Crystal; Space group; System; Theory; Remark; Result
Q³ α-cristobalite SiO2(101) surface (4.9 SiOH nm⁻²); -; "band of the O-C stretch of CH3 bonded to O (mixed with the bend of OH bonded to Hf and Si; the lower in wavenumber of 2 such; one mode per cell) at the reacting site after the step O-Hf(OMe)3* + H2S → O-Hf(OMe)2(SH)* + MeOH (earlier: Hf(OMe)4 monomer binds at O-H and loses OMe as MeOH), simulation cell of 1.6 nm²"; PBEsol; "such values missed their lab check in r2SCAN+rVV10; the product may have lower forms"; harmonic wavenumber 1103 cm-1
amorphous ternary oxide containing indium and gallium in a mole ratio of 3 to 1; -; O atom (bonded to 2 In and 1 Ga at 1.90 to 2.18 Å) (the lower in coupling of 2 such), pristine structure from quench run 8; r2SCAN with semicore states; "such values missed their lab check; a learned potential made the glass; the sign means little, as η is near 1"; quadrupole coupling C_Q of ¹⁷O -3.09 MHz
clean Ir(111) surface; -; "band of the antisymmetric N-C stretch of CH3 bonded to N (mixed with the rock of CH3 bonded to N; the higher in wavenumber of 2 such; 3 modes per cell) at the reacting site after the step Hf(NMe2)4 → Hf(NMe2)3* + NMe2*, simulation cell of 1.0 nm²"; rev-vdW-DF2; the product may have lower forms; mean length of the stretching bonds 1.462 Å
Ba/Ta co-substituted Pca2₁ HfO2 (Ba on 6.25% of cation sites, Ta on 12.5% of cation sites); -; at zero stress, single quasirandom Hf26Ta4Ba2O64 supercell without domain walls, tensor axes: 1 long axis, 3 along P (P = 0 in fluorite); r2SCAN; not checked against measurements; "piezoelectric constant e33 -1.57 C/m²; piezoelectric constant e31 -2.82 C/m²; piezoelectric constant e32 -2.17 C/m²; piezoelectric constant e15 -0.47 C/m²; piezoelectric constant e24 0.45 C/m²"
Si(100)-(2×1) with NH2- and H-capped dimer ends, the NH2 ends all on one side of the row; -; recoil ejection of H from the surface, H atom 0.89 Å below the topmost atom, with 1 H-Si bond to the surface, 3.684 eV recoil along the outward surface normal, 1.18 nm² cell, 0 K, single trajectory; r2SCAN molecular dynamics; -; "magnetic moment within the H's atomic spheres (at 2.14 fs) 0.00 μB; magnetic moment within the H's atomic spheres (at 4.89 fs) 0.00 μB; magnetic moment within the H's atomic spheres (at 8.94 fs) 0.31 μB; magnetic moment within the H's atomic spheres (at 14.64 fs) 0.35 μB"
Nb2N; P-31m; vacancy-assisted Au migration, Nb-site substitutional–vacancy pair, vacancy also on the Nb site; PBEsol on r2SCAN geometries; not checked against measurements; solute-vacancy binding energy (positive if they attract) 0.55 eV
bilayer of boron phosphide on MoSSe (S-Mo-Se from the bottom) in AbA Bc stacking; -; stacking order: bottom → top, anions: uppercase, in-plane lattices: strained to match; rev-vdW-DF2; not checked against measurements; "valence band maximum relative to the vacuum above -5.360 eV; conduction band minimum relative to the vacuum above -4.455 eV"
wurtzite ZnO; P63mc; N_O center, electrically neutral, paramagnetic with 1 unpaired e⁻; r2SCAN; -; displacement of N from the lattice site 0.00 Å